Calculated properties

HSE06+D3(BJ) run on SbAsSSe2 (space group C2/m) (remark: doubtful: the cell and its end members may not have kept one structure) finished: energy of mixing from Sb2SSe2 and As2SSe2 in the R-3m structure = 18.70 meV/atom
r2SCAN+rVV10+SOC run on SbAs3S2Se4 (space group Cm) (remark: doubtful: the cell and its end members may not have kept one structure) finished: energy of mixing from Sb2SSe2 and As2SSe2 in the R-3m structure = 4.329 meV/atom